First-principles data

PbGe13Si2 (space group P3m1)
functional: r2SCAN
density: 5.345 g/cm3
average distance from each atom to its closest neighbor: 2.453 Å
cell parameter a: 4.030 Å
c-axis lattice parameter: 26.68 Å
average nearest-neighbor distance at the 4-coordinate Pb site: 2.649 Å